At the DFT-PBEsol level, the band of the symmetric C-H stretch of CH3 bonded to C (mixed with the antisymmetric C-H stretch of CH3 bonded to N; one mode per cell) at the reacting site after the step O-H* + (O)2Hf(NEtMe)2* → (O)3Hf(NEtMe)* + HNEtMe (earlier: Hf(NEtMe)4 binds at O-H and loses NEtMe as HNEtMe, then the grafted group loses NEtMe as HNEtMe to another O-H) on amorphous SiO2 with 4.1 OH per nm² (1.5 nm² cell) (remark: not checked against measurements; one small patch, and a learned potential made the glass; the product may have lower forms; rough, from few k-points) shows an infrared intensity (per cell, summed over both in-plane directions) of 9.7 km/mol.
At the DFT-PBEsol level, the band of the skeletal bend at C bonded to C and two O (mixed with the skeletal bend at C bonded to C and three F; one mode per cell) at the reacting site after the step OH* + CF3COOH → O2CCF3* + H2O on hydroxylated m-HfO2(-111) surface (OH coverage: 2.3 nm⁻² terminal, 2.3 nm⁻² bridging) (in-plane cell area of 1.3 nm²) (remark: not checked against measurements; the product may have lower forms) shows an infrared intensity (per cell, field normal to the surface) of 0.8 km/mol.